DFT results

formula & symmetry & case & functional & remark & result \\
\hline
ZrV3C4 (11-20) surface & R-3m, rhombohedral & 7.5 Å film & vdW-DF3-opt1 & - & theoretical Eg 0.00 eV \\
TiTaRu2 & Cmmm, orthorhombic & Fe-for-Ru substitution (FeRu) (site 1 of 2), 1 in 12 & HSE06 & doubtful: it includes the strain energy of another functional's geometry & energy of substitution 0.63 eV \\
RbAg3Br6 & P1, triclinic & - & LAK & doubtful: it includes the strain energy of another functional's geometry & ΔEf -0.88 eV/atom \\
cadmium hafnate (CdHfO3) & R-3, rhombohedral & - & WC & - & theoretical Eg 2.89 eV \\
Fe5Ir6Ga & C2/m, monoclinic & - & PBEsol & not the ground state & mean density of states in a window of roughly ±0.4 eV centred on EF 1.188 states/eV per atom; degree of spin polarisation around EF 1.05 %; largest local spin magnetic moment μ_spin 2.406 μ_B \\
Sc8Te & P-62m & (10-10) surface, 14.5 Å film & HSE03 & doubtful: the differences between the cells may be largely numerical noise or rounding & E_vac − EF 3.40 eV \\
FrNbF6 & R-3, rhombohedral & - & TM & doubtful & electron band mass 6.53 m_0 \\
wurtzite-stannite Ag2HgSnS4 & - & vanadium-for-Sn substitution, 1 in 4 & r²SCAN+D3(BJ)-ATM & doubtful: it includes the strain energy of another functional's geometry & energy of substitution -1.18 eV \\
Hf4NbC2N3 (010) surface & Cm, monoclinic & 9.0 Å film & r2SCAN & - & mean nearest-neighbour distance 2.165 Å; film thickness (nucleus to nucleus) 6.943 Å; smallest interatomic separation 2.020 Å \\
CsNaTe (100) surface & P4/nmm, tetragonal & 10.5 Å film & HISS & - & theoretical Eg 2.73 eV \\
CdHgTe2 & P21/c, monoclinic & - & GAM & - & theoretical Eg 0.69 eV \\
copper germanide (Cu3Ge) & P63/mmc, hexagonal & neutral vacancy on the Ge sublattice (VGe), 24-atom cell, Cu-rich & MACE-MPA-0 (machine-learned potential) & - & formation energy E_f 1.01 eV \\